Calculated properties

Task: estimate the optB88-vdW//r²SCAN+rVV10 result for the reaction MoO2Cl2 → MoO2Cl* + Cl* at a full inhibitor layer of CF3COOH (bound by CF3COOH → C2O2F3* + ½ H2; 5.6 per nm²) on clean (100) surface of TiN (lateral cell area: 1.78 nm²) (remark: not checked against measurements; a higher saddle may lie on the way; its electronic state is in doubt).
Answer: ETS relative to the separated reactants 2.73 eV, activation barrier from the adsorbed state 3.08 eV and shift of the transition-state energy by the inhibitor, inhibited less uninhibited surface, each at its best site 6.22 eV